Simulation summary

1. α-cristobalite SiO2(101) at a hydroxyl coverage of 4.9 nm⁻² (one OH per silanol Si), reaction O-Zr(NEtMe)3* + H → O-Zr(NEtMe)2(NMeCHMe)* + H2 (hydrogen abstraction by a radical; following O-H* + Zr(NEtMe)4 → O-Zr(NEtMe)3* + HNEtMe; the grafted Zr is bonded to one O and one OH of the surface), 1.63 nm² surface cell: transition-state theory on RPBE//r2SCAN+rVV10 (remark: not checked against measurements; the saddle may be that of another motion) log10 of the rate of crossing the barrier in s⁻¹ (from the gas at 1 Torr, per free site, 100 °C) 4.9, log10 of the rate of crossing the barrier in s⁻¹ (from the gas at 1 Torr, per free site, 200 °C) 4.9, log10 of the rate of crossing the barrier in s⁻¹ (from the gas at 1 Torr, per free site, 300 °C) 5.0, log10 of the rate of crossing the barrier in s⁻¹ (from the gas at 1 Torr, per free site, 400 °C) 5.0
2. monoclinic HfO2 in P2_1/c, Li_i-Al_Hf associate, charge +1, spin 1/2, about C1 symmetry, nucleus: O with 1 Al at 1.90 Å, 1 Li at 1.92 Å, 1 O at 2.17 Å and 2 Hf at 2.20 to 2.74 Å, with the most spin: HSE06 principal ¹⁷O hyperfine value (smallest in size) 26.8 MHz, principal ¹⁷O hyperfine value (middle in size) 27.5 MHz, principal ¹⁷O hyperfine value (largest in size) -225 MHz, core-polarization part of the isotropic ¹⁷O hyperfine coupling 71.8 MHz